Calculated properties

crystal; space group; system; theory; remark; result
triclinic Ge4Sn3; No. 2; thallium substitutional on tin (TlSn) (site 3 of 3), 1 in 12; PET-MAD-S 1.6 (machine-learned potential); -; substitutional energy 0.67 eV
monoclinic CHf6Ni2O; No. 12; -; HSE06 hybrid DFT; doubtful: it includes the strain energy of another functional's geometry; E_f -0.99 eV per atom
tetragonal Al3BaZn; No. 107; neutral missing aluminum atom (VAl) (4-fold site), 45-atom cell; DFT (PBEsol); -; electronic DOS in a window of about ±0.4 eV centered on the Fermi energy 0.366 states/eV per atom
monoclinic OS2Y2; No. 14; (001) surface, 10.1 Å film; HSE06 hybrid DFT; -; specific surface energy 0.79 J/m^2
orthorhombic CsK2S2Tl; No. 31; -; DFT (PBEsol); doubtful: the cell and its end members may not have kept one structure; ΔH_mix relative to CsKS (Pnma) and TlKS (Pnma) 1.890 meV per atom
hexagonal GaPd2Sc; No. 194; -; BEEF-vdW; doubtful: it includes the strain energy of another functional's geometry; E_f -0.77 eV per atom
orthorhombic K2PdS2; No. 55; (100) surface, 10.2 Å film; r2SCAN meta-GGA; -; conduction band minimum below the vacuum level 3.53 eV
orthorhombic O3VZn; No. 62; (100) surface, 10.2 Å film; r2SCAN+D3(BJ); -; WF 4.71 eV
trigonal CoFe5; No. 164; (11-20) surface, 7.9 Å film; HSE12s; -; calculated band-gap energy 0.00 eV
Cs2V5O13; I4mm; -; r2SCAN meta-GGA; -; "calculated widest DOS gap near the Fermi level EF 1.944 eV; calculated HOMO-LUMO energy gap ΔEHL 0.674 eV"
tetragonal LuPb2; No. 139; (101) surface, 10.9 Å film; PET-MAD-S 1.6 (machine-learned potential); -; specific surface energy 0.61 J/m^2
cubic InScYZn; No. 216; (110) surface, 7.5 Å film; DFT-LDA; -; WF 4.00 eV
monoclinic IrLa2MgO6; No. 14; (010) surface, 5.6 Å film; HSE06 hybrid DFT; -; net magnetic moment μ 0.10 μB per atom
Sc2TiRu3Si3; Amm2; -; r2SCAN+rVV10; -; electronic DOS in a window of about ±0.2 eV centered on the Fermi energy 0.328 states/eV per atom
orthorhombic As4Sc5Se; No. 71; neutral oxygen interstitial (O_i), 30-atom cell, from the pure elements; DFT (PBEsol); -; formation energy -1.90 eV
tetragonal Ga2LaPd2; No. 129; -; OFR2; -; calculated band-gap energy 0.00 eV
V2W3C2N3; P3m1; B substituting for N (next to 6 W), 1 in 12; DFT (PBEsol); -; electronic DOS in a window of about ±0.4 eV centered on the Fermi energy 0.217 states/eV per atom
tetragonal AlCuGa2Sr; No. 119; cadmium substitutional on gallium (CdGa), 1 in 10; HSE06 hybrid DFT; -; electronic DOS in a window of about ±0.4 eV centered on the Fermi energy 0.300 states/eV per atom
Sr3PbBa2B2N6; I4mm; -; HSE06 hybrid DFT; doubtful: it includes the strain energy of another functional's geometry; ΔH_mix relative to Sr2BaBN3 (P4/mmm) and Pb2BaBN3 (P4/mmm) -38.50 meV per atom
GaPSe4; P-42c; S substituting for Se, 1 in 32; rVV10; -; substitutional energy -0.39 eV
orthorhombic NiVZr; No. 38; neutral missing zirconium atom (Va_Zr) (next to 5 Ni, 7 V and 4 Zr), 36-atom cell, from the pure elements; r2SCAN+rVV10; -; formation energy 3.36 eV
rhombohedral BiBr6InTl2; No. 146; neutral oxygen interstitial (O_i), 30-atom cell, from the pure elements; MACE-MPA-0 (machine-learned potential); -; formation energy -1.31 eV
CdGa2HfO6; P-3m1; (11-20) surface, 6.8 Å film; HSE06 hybrid DFT; -; IP 6.58 eV
orthorhombic BaGe2Ru2; No. 70; (100) surface, 7.9 Å film; AM05; -; electronic DOS in a window of about ±0.2 eV centered on the Fermi energy 0.778 states/eV per atom